Computed values

G0W0@r²SCAN predicts that rocksalt CaS (space group Fm-3m, no. 225) has a calculated direct bandgap Eg,dir (G0W0 with SOC) of 5.33 eV and a lowest direct bandgap relative to the fundamental bandgap (one-shot GW with spin-orbit interaction) of 0.91 eV.
G0W0@r²SCAN (with r²SCAN's spin-orbit coupling added) gives MgZn2Te3 (space group Cc) a calculated direct bandgap Eg,dir (G0W0 with SOC) of 2.74 eV and a lowest direct bandgap relative to the fundamental bandgap (one-shot GW with spin-orbit interaction) of 0.00 eV.
G0W0@r²SCAN (with r²SCAN's spin-orbit coupling added) predicts that chalcopyrite ZnGeAs2 (space group I-42d) has a calculated direct bandgap Eg,dir (G0W0 with SOC) of 1.05 eV and a lowest direct bandgap relative to the fundamental bandgap (one-shot GW with spin-orbit interaction) of 0.00 eV.
G0W0@r²SCAN (with r²SCAN's spin-orbit coupling added) predicts that Y6TeO12 (space group R-3) has a calculated direct bandgap Eg,dir (G0W0 with SOC) of 5.64 eV and a lowest direct bandgap relative to the fundamental bandgap (one-shot GW with spin-orbit interaction) of 0.14 eV.
G0W0@r²SCAN (with r²SCAN's spin-orbit coupling added) gives AgZn2InTe4 (space group I-42m, no. 121) a calculated direct bandgap Eg,dir (G0W0 with SOC) of 1.40 eV and a lowest direct bandgap relative to the fundamental bandgap (one-shot GW with spin-orbit interaction) of 0.00 eV.
G0W0@r²SCAN (with r²SCAN's spin-orbit coupling added) predicts that Al2BiAs (space group P-4m2, no. 115) has a calculated direct bandgap Eg,dir (G0W0 with SOC) of 0.56 eV and a lowest direct bandgap relative to the fundamental bandgap (one-shot GW with spin-orbit interaction) of 0.00 eV.
G0W0@r²SCAN (with r²SCAN's spin-orbit coupling added) predicts that Zn3BeSe4 (space group P-43m) has a calculated direct bandgap Eg,dir (G0W0 with SOC) of 3.27 eV and a lowest direct bandgap relative to the fundamental bandgap (one-shot GW with spin-orbit interaction) of 0.00 eV.
G0W0@r²SCAN (with r²SCAN's spin-orbit coupling added) gives Ga4GeSb2Te (space group I-42m, no. 121) a calculated direct bandgap Eg,dir (G0W0 with SOC) of 0.72 eV and a lowest direct bandgap relative to the fundamental bandgap (one-shot GW with spin-orbit interaction) of 0.00 eV.
G0W0@r²SCAN (with r²SCAN's spin-orbit coupling added) predicts that Zn5SeS4 (space group I-4, no. 82) has a calculated direct bandgap Eg,dir (G0W0 with SOC) of 3.47 eV and a lowest direct bandgap relative to the fundamental bandgap (one-shot GW with spin-orbit interaction) of 0.00 eV.
G0W0@r²SCAN (with r²SCAN's spin-orbit coupling added) predicts that Tl2BaTe2 (space group R-3m, no. 166) has a calculated direct bandgap Eg,dir (G0W0 with SOC) of 1.99 eV and a lowest direct bandgap relative to the fundamental bandgap (one-shot GW with spin-orbit interaction) of 0.00 eV.
G0W0@r²SCAN (with r²SCAN's spin-orbit coupling added) predicts that strontium fluorapatite (Sr5(PO4)3F) has a calculated direct bandgap Eg,dir (G0W0 with SOC) of 8.56 eV and a lowest direct bandgap relative to the fundamental bandgap (one-shot GW with spin-orbit interaction) of 0.02 eV.
G0W0@r²SCAN (with r²SCAN's spin-orbit coupling added) gives Zr3SiO8 (space group I-42m, no. 121) a calculated direct bandgap Eg,dir (G0W0 with SOC) of 6.34 eV and a lowest direct bandgap relative to the fundamental bandgap (one-shot GW with spin-orbit interaction) of 0.20 eV.
G0W0@r²SCAN (with r²SCAN's spin-orbit coupling added) gives Mg2ZnTe3 (space group Cc, no. 9) a calculated direct bandgap Eg,dir (G0W0 with SOC) of 3.26 eV and a lowest direct bandgap relative to the fundamental bandgap (one-shot GW with spin-orbit interaction) of 0.00 eV.
G0W0@r²SCAN (with r²SCAN's spin-orbit coupling added) predicts that AlGeSe (space group R-3m, no. 166) has a calculated direct bandgap Eg,dir (G0W0 with SOC) of 1.58 eV and a lowest direct bandgap relative to the fundamental bandgap (one-shot GW with spin-orbit interaction) of 0.00 eV.
G0W0@r²SCAN (with r²SCAN's spin-orbit coupling added) predicts that wurtzite-derived ZnTiN2 has a calculated direct bandgap Eg,dir (G0W0 with SOC) of 4.10 eV and a lowest direct bandgap relative to the fundamental bandgap (one-shot GW with spin-orbit interaction) of 0.44 eV.
G0W0@r²SCAN (with r²SCAN's spin-orbit coupling added) predicts that NaLaSe2 (space group R-3m) has a calculated direct bandgap Eg,dir (G0W0 with SOC) of 3.94 eV and a lowest direct bandgap relative to the fundamental bandgap (one-shot GW with spin-orbit interaction) of 0.60 eV.
G0W0@r²SCAN (with r²SCAN's spin-orbit coupling added) gives MgMoN2 (space group P63/mmc) a calculated direct bandgap Eg,dir (G0W0 with SOC) of 2.19 eV and a lowest direct bandgap relative to the fundamental bandgap (one-shot GW with spin-orbit interaction) of 0.88 eV.
G0W0@r²SCAN (with r²SCAN's spin-orbit coupling added) predicts that CdGa4Sb4S (space group R3m, no. 160) has a calculated direct bandgap Eg,dir (G0W0 with SOC) of 0.53 eV and a lowest direct bandgap relative to the fundamental bandgap (one-shot GW with spin-orbit interaction) of 0.00 eV.
G0W0@r²SCAN (with r²SCAN's spin-orbit coupling added) predicts that Cd4TeSeS2 (space group I-42m, no. 121) has a calculated direct bandgap Eg,dir (G0W0 with SOC) of 1.68 eV and a lowest direct bandgap relative to the fundamental bandgap (one-shot GW with spin-orbit interaction) of 0.00 eV.
G0W0@r²SCAN (with r²SCAN's spin-orbit coupling added) gives wolframite-type ScNbO4 a calculated direct bandgap Eg,dir (G0W0 with SOC) of 5.59 eV and a lowest direct bandgap relative to the fundamental bandgap (one-shot GW with spin-orbit interaction) of 0.02 eV.
G0W0@r²SCAN (with r²SCAN's spin-orbit coupling added) predicts that AsS2 (space group P2_1, no. 4) has a calculated direct bandgap Eg,dir (G0W0 with SOC) of 2.36 eV and a lowest direct bandgap relative to the fundamental bandgap (one-shot GW with spin-orbit interaction) of 0.00 eV.
G0W0@r²SCAN (with r²SCAN's spin-orbit coupling added) gives La3AlO6 (space group R-3, no. 148) a calculated direct bandgap Eg,dir (G0W0 with SOC) of 6.12 eV and a lowest direct bandgap relative to the fundamental bandgap (one-shot GW with spin-orbit interaction) of 0.00 eV.
G0W0@r²SCAN (with r²SCAN's spin-orbit coupling added) predicts that GaS (space group R-3m, no. 166) has a calculated direct bandgap Eg,dir (G0W0 with SOC) of 2.94 eV and a lowest direct bandgap relative to the fundamental bandgap (one-shot GW with spin-orbit interaction) of 0.28 eV.
G0W0@r²SCAN (with r²SCAN's spin-orbit coupling added) gives InSe3 (space group P1, no. 1) a calculated direct bandgap Eg,dir (G0W0 with SOC) of 1.68 eV and a lowest direct bandgap relative to the fundamental bandgap (one-shot GW with spin-orbit interaction) of 0.08 eV.
G0W0@r²SCAN (with r²SCAN's spin-orbit coupling added) predicts that Zn2NI (space group Pnma) has a calculated direct bandgap Eg,dir (G0W0 with SOC) of 3.26 eV and a lowest direct bandgap relative to the fundamental bandgap (one-shot GW with spin-orbit interaction) of 0.07 eV.
G0W0@r²SCAN (with r²SCAN's spin-orbit coupling added) gives Al2TeSe (space group P-6m2, no. 187) a calculated direct bandgap Eg,dir (G0W0 with SOC) of 2.39 eV and a lowest direct bandgap relative to the fundamental bandgap (one-shot GW with spin-orbit interaction) of 0.40 eV.
G0W0@r²SCAN (with r²SCAN's spin-orbit coupling added) predicts that CdAl4As4S (space group R3m, no. 160) has a calculated direct bandgap Eg,dir (G0W0 with SOC) of 2.55 eV and a lowest direct bandgap relative to the fundamental bandgap (one-shot GW with spin-orbit interaction) of 0.00 eV.
G0W0@r²SCAN (with r²SCAN's spin-orbit coupling added) predicts that RaTeO4 (space group Pbcn, no. 60) has a calculated direct bandgap Eg,dir (G0W0 with SOC) of 4.89 eV and a lowest direct bandgap relative to the fundamental bandgap (one-shot GW with spin-orbit interaction) of 0.00 eV.
G0W0@r²SCAN (with r²SCAN's spin-orbit coupling added) predicts that Ruddlesden–Popper Sr3Ti2O7 (space group I4/mmm) has a calculated direct bandgap Eg,dir (G0W0 with SOC) of 4.20 eV and a lowest direct bandgap relative to the fundamental bandgap (one-shot GW with spin-orbit interaction) of 0.31 eV.
G0W0@r²SCAN (with r²SCAN's spin-orbit coupling added) gives Mg3ZnS4 (space group Pmn2_1, no. 31) a calculated direct bandgap Eg,dir (G0W0 with SOC) of 5.09 eV and a lowest direct bandgap relative to the fundamental bandgap (one-shot GW with spin-orbit interaction) of 0.00 eV.
G0W0@r²SCAN (with r²SCAN's spin-orbit coupling added) gives LiYSiO4 (space group P21/c) a calculated direct bandgap Eg,dir (G0W0 with SOC) of 8.17 eV and a lowest direct bandgap relative to the fundamental bandgap (one-shot GW with spin-orbit interaction) of 0.00 eV.
G0W0@r²SCAN (with r²SCAN's spin-orbit coupling added) gives GaAl2N3 (space group Cmc2_1, no. 36) a calculated direct bandgap Eg,dir (G0W0 with SOC) of 5.36 eV and a lowest direct bandgap relative to the fundamental bandgap (one-shot GW with spin-orbit interaction) of 0.00 eV.